Within SOGGA, EuAgTeF (space group P4/nmm) is found to have an enthalpy of formation of -1.86 eV atom⁻¹.

the mercury manganese hydride HgMnH6 (space group C2/m, No. 12) was studied in SCAN+rVV10, where its enthalpy of formation equals 0.38 eV atom⁻¹.

intermetallic Mg4In4Ga (space group Cm, No. 8) was studied in PET-OMAD-S (machine-learned potential), where its enthalpy of formation equals -0.08 eV atom⁻¹.

Within r²SCAN, the mercury sulfide HgS (space group P3m1, No. 156) is found to have an enthalpy of formation of -0.23 eV atom⁻¹. Experiment gives HgS (α (cinnabar), P3121) a formation enthalpy of -58.2 kJ/mol, or -0.302 eV/atom (298 K).